Crystal; Symmetry; Functional; Remark; E_form [eV atom⁻¹]
Pb5S2SeTe2; C2/m; r2SCAN; -; -0.59
Co2Pt3Mn4; C2/m; MACE-MPA-0 (machine-learned potential); -; -0.13
W2Ta3C5; Immm; r2SCAN; -; -0.35
Sc2GeTe4; P-1; r2SCAN; -; -1.01
NiAgAl2; P4/mmm; MACE-MPA-0 (machine-learned potential); -; -0.34
Pt2NiAl3; R3m; OFR2; doubtful: it includes the strain energy of another functional's geometry; -0.67
CrCoAs2; Pmn2_1; PBEsol; -; -0.27
Cu3Ni2Co3; R3m; r2SCAN; -; 0.06
K2Fr4I3Cl3; P-3m1; SG4; -; -1.67
Pt3Co3Re2MnV3; P-1; r2SCAN; doubtful; -0.29
PdBiTe; P213; PET-OMAD-S (machine-learned potential); -; -0.36
Rh2MgSi; Fm-3m; r²SCAN-L; doubtful: it includes the strain energy of another functional's geometry; -0.69
MgIn2ZnSn2; Ibam; PBEsol; -; -0.01
Cd4CaSr3P6; Cm; r2SCAN; -; -0.86
Ca3Sr2Ba4; C2/m; r²SCAN+rVV10; -; 0.03
Ni5Pd4CoFe; Cm; MACE-MPA-0 (machine-learned potential); -; 0.00